Simulation summary

Compound, System, Method, Smallest bond length between C of the adsorbate and Ru of the surface [angstrom], C–H bond length in the adsorbate [angstrom]
CH3 on Ru(0001) with 5.9 preadsorbed Cl atoms per nm², 1.02 nm² cell, rev-vdW-DF2, 2.14, 1.10